Simulation summary

At the MACE-MPA-0 (machine-learned potential) level, MgPdYGe2 (I-4m2, tetragonal) shows a volume of 19 Å3/atom.